Calculated properties

| compound | space group | theory | cell length a [Å] | lattice constant b [Å] | c lattice constant [Å] |
|---|---|---|---|---|---|
| GaLa₄Sb | #15 | DFT-r2SCAN | 9.040 | 14.42 | 6.312 |
| Al₅N₄As | #8 | DFT-r2SCAN | 5.537 | 16.82 | 3.172 |